Calculated properties

| Formula | Space group | Functional | Mean atomic volume [Å³/atom] |
|---|---|---|---|
| Au$_{7}$Pd$_{5}$ | Cmmm, no. 65 | r²SCAN | 16.4 |
| TaBi$_{3}$Ba$_{3}$O$_{12}$ | R$\bar{3}$m, no. 166 | r²SCAN | 16.1 |